Computed values

tetragonal TeO2(110) on tetragonal SrZnF4(112)
functional: r2SCAN+rVV10
interfacial work of separation: 0.644 J/m2
shortest distance across the interface: 1.92 Å
interface dipole potential: -0.0994 eV

amorphous Al0.5La0.5O1.29N0.14 on top of GaN
functional: dielectric-dependent PBE0
remark: a learned potential made the glass
calculated forbidden gap width of the dielectric: 5.16 eV

Ca1 O1 S1 Zn1 in P63mc
functional: HSE06 with spin-orbit coupling where it matters, at 300 K
HSE06 density-of-states hole mass m_dh: 1.12 mₑ

hexagonal ZnO(11-20) on rhombohedral CaCO3(10-11)
functional: r2SCAN+rVV10
interfacial work of separation: 0.792 J/m2
shortest distance across the interface: 1.99 Å
interface dipole potential: 0.717 eV

hexagonal Ta4AlC3(0001) on trigonal Ta2C(0001)
functional: r2SCAN+rVV10
interfacial work of separation: 6.43 J/m2
shortest distance across the interface: 3.02 Å
contact potential: -0.108 eV

cubic Ir(100) on tetragonal Ba2ZrO4(001)
functional: r2SCAN+rVV10
remark: this method failed a lab check: work of separation
interfacial work of separation: 1.19 J/m2

monolayer α-In2Se3 (tetrahedral In down) on PdTe2
functional: r2SCAN+rVV10
unrelaxed work of adhesion: 0.292 J/m2
interfacial separation d_int: 3.10 Å
contact work function: 4.78 eV
sheet-induced vacuum level shift: 1.22 eV

cubic Ag(111) on orthorhombic LiC(101)
functional: r2SCAN+rVV10
shortest distance across the interface: 2.76 Å
interface dipole potential: 1.61 eV

I-42d ZnGeP2(110) on R-3m NaHoS2(10-14)
functional: r2SCAN+rVV10 with HSE06 band edges
remark: 4f levels left out
valence band step from NaHoS2 to ZnGeP2: 1.30 eV
conduction band step from NaHoS2 to ZnGeP2: 0.0570 eV

tetragonal CuGaS2(101) on monoclinic NdCuS2(001)
functional: r2SCAN+rVV10
interfacial work of separation: 0.769 J/m2
shortest distance across the interface: 2.18 Å
interface dipole potential: 0.413 eV

tetragonal ZrS(001) on 4H SiC(11-20)
functional: r2SCAN+rVV10
remark: this method failed a lab check: work of separation
interfacial work of separation: 2.23 J/m2

orthorhombic NiGe(101) on TiO2(110) (P42/mnm)
functional: r2SCAN+rVV10
remark: this method failed a lab check: work of separation
interfacial work of separation: 0.983 J/m2

β-Al0.5Ga1.5O3/β-Al0.25In0.25Ga1.5O3 heterostructure on a (010) β-Ga2O3 substrate
functional: a dielectric-dependent hybrid with spin–orbit coupling
remark: this method failed a lab check: barrier for holes
valence band step from β-Al0.25In0.25Ga1.5O3 to β-Al0.5Ga1.5O3: 0.0453 eV

cubic BaTe(100) covered by tetragonal TaMoN(001)
functional: r2SCAN+rVV10 with HSE06 band edges
remark: this method failed a lab check: a barrier's change between two metals on one substrate
Schottky barrier height for electrons: 0.206 eV
Schottky barrier height for holes: 1.84 eV

P21/m Pt6Si5(001) on I41/amd NbBO4(100)
functional: r2SCAN+rVV10
shortest distance across the interface: 1.70 Å
interface dipole potential: 0.0760 eV

R-3m Bi(0001) on Im-3m W(110), fit 3
functional: r2SCAN+rVV10
interfacial work of separation: 1.47 J/m2
shortest distance across the interface: 2.78 Å
contact potential: -0.864 eV

Ru(0001) on La2SiO5(−101) (X1 oxyorthosilicate structure)
functional: r2SCAN+rVV10
remark: this method failed a lab check: a work of adhesion's change between two substrates
interfacial work of separation: 1.35 J/m2
effective work of adhesion min(W_sep, 2γ_metal): 1.35 J/m2
contact angle: 126 degrees

Sc2 Si1 in Pnma
functional: r2SCAN meta-GGA
heat of formation: -0.65 eV atom⁻¹

In0.1875Al0.8125As0.8125Sb0.1875/AlAs heterostructure on a (001) In0.1875Al0.8125As0.8125Sb0.1875 substrate
functional: HSE06 with spin–orbit coupling
conduction band step from In0.1875Al0.8125As0.8125Sb0.1875 to AlAs: -0.250 eV
valence band step from AlAs to In0.1875Al0.8125As0.8125Sb0.1875: 0.215 eV
calculated band gap E_g of In0.1875Al0.8125As0.8125Sb0.1875: 1.75 eV
calculated band gap E_g of AlAs: 1.72 eV

hexagonal Re(10-10) on rhombohedral TeO3(11-20)
functional: r2SCAN+rVV10
shortest distance across the interface: 2.01 Å
interface dipole potential: -3.17 eV

Pm-3m TbZn(110) on Fm-3m K2PtCl6(110)
functional: r2SCAN+rVV10 with HSE06 band edges
remark: this method failed a lab check: a barrier's change between two metals on one substrate; 4f levels left out
Schottky barrier height for electrons: 0.328 eV
Schottky barrier height for holes: 2.60 eV

Fm-3m Ag(111) on Fm-3m K2Pt(111)
functional: r2SCAN+rVV10 with HSE06 band edges
remark: this method failed a lab check: a barrier's change between two metals on one substrate
Schottky barrier height for electrons: 0.116 eV
Schottky barrier height for holes: 1.71 eV

Pmn21 Cu2ZnSiS4(110) on P-4m2 CdZnTe2(001) [zincblende (100)]
functional: r2SCAN+rVV10 with HSE06 band edges
valence band step from CdZnTe2 to Cu2ZnSiS4: -0.450 eV
conduction band step from CdZnTe2 to Cu2ZnSiS4: 0.721 eV

cubic KZnF3(100) covered by hexagonal Nb2AlC(0001)
functional: r2SCAN+rVV10 with HSE06 band edges
remark: this method failed a lab check: a barrier's change between two metals on one substrate
Schottky barrier height for electrons: 1.63 eV
Schottky barrier height for holes: 4.75 eV

monoclinic ZnWO4(010) on monoclinic MgWO4(010)
functional: r2SCAN+rVV10
interfacial work of separation: 1.54 J/m2
shortest distance across the interface: 2.14 Å
interface dipole potential: 0.251 eV

cubic LaSn3(100) on tetragonal ZrSiSe(001), coincidence cell 2
functional: r2SCAN+rVV10
interfacial work of separation: 0.913 J/m2
shortest distance across the interface: 2.87 Å
contact potential: -1.46 eV

Cu2 Ge2 Y1 in I4/mmm
functional: r2SCAN+rVV10
interfacial adhesion work W_adh with α-alumina (0001) (DFT, r²SCAN+rVV10): 1.30 J/m2
interfacial energy with sapphire(0001) (r2SCAN+rVV10): 2.33 J/m2
wetting ratio W_a/W_c on α-Al₂O₃(0001) from r2SCAN with rVV10 dispersion: 0.43

cubic NbIr3(110) on cubic CaF2(110)
functional: r2SCAN+rVV10
remark: this method failed a lab check: work of separation
interfacial work of separation: 1.40 J/m2

rhombohedral InSe(0001) covered by trigonal Ti3O(0001)
functional: r2SCAN+rVV10 with HSE06 band edges
remark: this method failed a lab check: a barrier's change between two metals on one substrate
Schottky barrier height for electrons: 0.553 eV
Schottky barrier height for holes: 0.571 eV

Fe1 Mo3 Ta4 in Pmmm, partner: Zn(0001), face: (0 0 1)
functional: a learned potential, on a structure that it relaxed and DFT didn't
interfacial work of adhesion to (0001)-oriented zinc, with both relaxation and energies from an ML potential rather than DFT: 2.98 J/m2
wetting ratio with Zn(0001) from a machine-learned potential (structure relaxed with that potential, not with DFT): 2.479

rhombohedral NaYS2(0001) on trigonal Mg3Sb2(10-11), coincidence cell 2
functional: r2SCAN+rVV10
interfacial work of separation: 0.617 J/m2
shortest distance across the interface: 2.49 Å
interface dipole potential: -2.51 eV

Pnma GeS(100) on Fm-3m PbS(100), fit 4
functional: r2SCAN+rVV10 with HSE06 band edges
valence band step from PbS to GeS: -0.343 eV
conduction band step from PbS to GeS: 0.902 eV